methylated amorphous SiO2 with 2.8 × 10¹⁴ Si-CH3/cm² and 1.4 × 10¹⁴ OH/cm² (SiOCH model), reaction OctSH → C8H17S* + H* (by S-H scission, opening one of the surface's Si-O bonds; OctSH = 1-octanethiol), lateral cell area: 2.90 nm² / r2SCAN+rVV10 (remark: this method missed its lab check on barriers; one patch of a glass that a learned potential made; the slab may have a lower form) / activation energy E_a referenced to the adsorbed state: 1.45 eV / apparent activation energy relative to the separated reactants: 0.56 eV
dimer-reconstructed Si(100)-(2×1) surface with each dimer atom capped by one F, etch step (*Si)SiF3 + *Ge-F → *Si + *Ge + SiF4(g) (SiF4 leaving, with a neighbour's F; once the site has reacted with 2 F2; Ge in place of one of the site's Si neighbours), lateral cell area of 1.18 nm² / HSE06-D3(BJ)//r2SCAN+rVV10 (remark: r2SCAN+rVV10 missed its lab check on barriers) / E_a: 0.77 eV / E_TS − E_products(ads): 1.16 eV